DFT results

fluorinated m-HfO2(-111) with 18.3 F/nm², reaction Hf* + F* + Si(CH3)3(OCH3)(g) → Hf(OCH3)* + SiF(CH3)3(g) at a top Hf atom (originally bonded to 6 F; already out on the surface, 6.3 Å from its lattice site), 1.31 nm² cell of a rebuilt version of the surface | RPBE//r2SCAN+rVV10 (remark: not checked against measurements; includes a rearrangement of the surface; the surface has many rebuilt forms, and lower ones may exist; the surface is metastable, as it has a lower form) | ligand-uptake reaction energy 0.82 eV
α-AlF3(01-12) at its sixfold site, reaction Al(NMe2)* + F* + HNMe2(g) → Al(NMe2)2* + HF(g) at a top Al atom (originally bonded to 6 F), 1.92 nm² cell | HSE06-D3(BJ)//r2SCAN+rVV10 (remark: not checked against measurements; a state may be metastable) | ligand-uptake reaction energy 1.33 eV